an In2GaAlP4(110) slab (I-42m) was studied in r²SCAN, where its surface energy per unit area equals 0.82 J m-2.

Within r²SCAN, CsMoBr4 (R3m) is found to have a shear elastic modulus of 5 GPa and a Young's modulus E of 12 GPa.

Within r²SCAN, a NiSn(21-30) slab (P63/mmc) (no spin) is found to have a surface energy per unit area of 1.35 J m-2.

Cs11BaYZr5As12 (P1) was studied in r²SCAN, where its ΔHf equals -0.92 eV per atom.

ScTi2W2MoC6 (R3m) was studied in r²SCAN, where its magnetic moment per atom equals 0.00 Bohr magnetons per atom.

The (102) surface of ThSn2N (P4/nmm) was studied in r²SCAN, where its surface energy per unit area equals 0.71 J m-2.

KBa2CrMo2O9 (P-3m1) was studied in SCAN, where its maximum local moment m_max equals 2.25 μB, its magnetisation μ0M equals 0.06 T, its absolute DOS spin polarization at EF equals 100 % and its ferromagnetic stabilization energy relative to the lowest competing magnetic order equals 206 meV per magnetic atom.

MgCd2GeTe2Se2 (P3m1) was studied in MPB, on r2SCAN+rVV10 with the gap of HSE06, where its min. pitch of two adjacent waveguides operating at 1550 nm equals 893 nm.

GaAlSiO4 (P63) was studied in r²SCAN, where its D_calc equals 3.11 g/cm³ and its cohesion energy equals 5.78 eV per atom.

Cs5ScWO4(BO3)2 (P21) was studied in r²SCAN, where its D_calc equals 3.78 g/cm³, its energy above the convex hull of competing phases equals 36 meV atom⁻¹ and its cohesion energy equals 5.46 eV per atom.

Within r²SCAN, arsenic trioxide (P21) is found to have an optical dielectric constant calculated with r2SCAN of 3.65.

Within full matrix elements in PBEsol, on HSE06's bands, CdBe3Se4 (I-42m) (carriers: holes) is found to have a hole mobility μh (full matrix elements) of 170 cm2/V·s.

NiBeSi (P42/mmc) was studied in r²SCAN, where its D_calc equals 4.48 g/cm³, its cohesion energy equals 4.59 eV per atom and its density of states at the Fermi level equals 0.375 per eV per atom.

RhTiSbO6 (P42nm) was studied in HSE06, where its computed direct gap Eg^dir equals 2.84 eV.

CdZnTe2 (I-42d) was studied in PBEsol, with the gap widened to HSE06's, where its ε∞ (scissor-corrected to the HSE06 gap) equals 7.3 and its ε_static (Eg widened to the HSE06 value) equals 9.8.

TiSn3O5 (R3) was studied in TASK, where its computed TASK lowest direct band gap minus fundamental band gap equals 0.31 eV.